First-principles data

Formula, Space group, Theory, Result
cesium sodium thallium bromide Cs2NaTl3Br6, C2/m, r2SCAN+rVV10, principal EFG component Vzz at the Cs site 2.06 ×10²¹ V/m²; EFG asymmetry (Cs) 0.80; Cs quadrupolar coupling constant CQ (absolute value) 0.171 MHz; Cs NQR frequency ν_NQR (highest line) 0.034 MHz; principal EFG component Vzz at the Na site 0.42 ×10²¹ V/m²; EFG asymmetry (Na) 0.59
Tm2O2CN2, P-3m1, r2SCAN, principal EFG component Vzz at the N site 1.56 ×10²¹ V/m²; EFG asymmetry (N) 0.00; N quadrupolar coupling constant CQ (absolute value) 0.772 MHz; N NQR frequency ν_NQR (highest line) 0.579 MHz
C2H8NNaO6P2, P-1, r2SCAN+rVV10, principal EFG component Vzz at the Na site 0.73 ×10²¹ V/m²; EFG asymmetry (Na) 0.41; Na quadrupolar coupling constant CQ (absolute value) 1.85 MHz; Na NQR frequency ν_NQR (highest line) 0.949 MHz; principal EFG component Vzz at the N site 3.01 ×10²¹ V/m²; EFG asymmetry (N) 0.17
Sr2YTaO6 (strontium yttrium tantalate), C2/m, r2SCAN, principal EFG component Vzz at the Sr site -5.16 ×10²¹ V/m²; EFG asymmetry (Sr) 0.55; Sr quadrupolar coupling constant CQ (absolute value) 38.1 MHz; Sr NQR frequency ν_NQR (highest line) 6.19 MHz; principal EFG component Vzz at the Y site -2.95 ×10²¹ V/m²; EFG asymmetry (Y) 0.28
Nb-Rh-Zn compound NbRhZn2, Pmmn, r2SCAN, principal EFG component Vzz at the Zn site 3.37 ×10²¹ V/m²; EFG asymmetry (Zn) 0.75; Zn quadrupolar coupling constant CQ (absolute value) 9.93 MHz; Zn NQR frequency ν_NQR (highest line) 2.74 MHz
palladium copper germanide Pd2CuGe4, R-3m, r2SCAN, principal EFG component Vzz at the Pd site -2.60 ×10²¹ V/m²; EFG asymmetry (Pd) 0.00; Pd quadrupolar coupling constant CQ (absolute value) 41.4 MHz; Pd NQR frequency ν_NQR (highest line) 12.4 MHz; principal EFG component Vzz at the Cu site -4.05 ×10²¹ V/m²; EFG asymmetry (Cu) 0.00
La-Zn-Sn compound LaZn2Sn2, I4/mmm, r2SCAN, principal EFG component Vzz at the La site 0.98 ×10²¹ V/m²; EFG asymmetry (La) 0.00; La quadrupolar coupling constant CQ (absolute value) 4.87 MHz; La NQR frequency ν_NQR (highest line) 1.04 MHz; principal EFG component Vzz at the Zn site -2.75 ×10²¹ V/m²; EFG asymmetry (Zn) 0.00
lithium thallium bismuth chloride LiTlBiCl5, C2/c, r2SCAN+rVV10, principal EFG component Vzz at the Li site 0.035 ×10²¹ V/m²; EFG asymmetry (Li) 0.95; Li quadrupolar coupling constant CQ (absolute value) 0.034 MHz; Li NQR frequency ν_NQR (highest line) 0.019 MHz; principal EFG component Vzz at the Tl site 12.5 ×10²¹ V/m²; EFG asymmetry (Tl) 0.50
Ca2Ag3AsO6, C2/m, r2SCAN, principal EFG component Vzz at the Ca site 4.57 ×10²¹ V/m²; EFG asymmetry (Ca) 0.01; Ca quadrupolar coupling constant CQ (absolute value) 4.51 MHz; Ca NQR frequency ν_NQR (highest line) 0.967 MHz; principal EFG component Vzz at the As site -0.29 ×10²¹ V/m²; EFG asymmetry (As) 0.81
C12H11N5O2S, Pc, r2SCAN+rVV10, principal EFG component Vzz at the S site 21.3 ×10²¹ V/m²; EFG asymmetry (S) 0.61; S quadrupolar coupling constant CQ (absolute value) 35.7 MHz; S NQR frequency ν_NQR (highest line) 18.9 MHz
PuTl2BrCl4, R-3m, r2SCAN+rVV10, principal EFG component Vzz at the Tl site 5.12 ×10²¹ V/m²; EFG asymmetry (Tl) 0.00; principal EFG component Vzz at the Br site -3.56 ×10²¹ V/m²; EFG asymmetry (Br) 0.00; Br quadrupolar coupling constant CQ (absolute value) 26.6 MHz; Br NQR frequency ν_NQR (highest line) 13.3 MHz
strontium iron plutonium oxide SrFePuO6, P-31c, r2SCAN+U, principal EFG component Vzz at the Sr site -4.01 ×10²¹ V/m²; EFG asymmetry (Sr) 0.00; Sr quadrupolar coupling constant CQ (absolute value) 29.5 MHz; Sr NQR frequency ν_NQR (highest line) 4.92 MHz; principal EFG component Vzz at the Fe site 1.64 ×10²¹ V/m²; EFG asymmetry (Fe) 0.00